Simulation summary

r2SCAN predicts that the (101) surface of Ta2B [I4/mcm] (ending in Ta over B) has a change in distance of the outermost Ta atoms from the slab midplane on relaxation of -0.10 Å.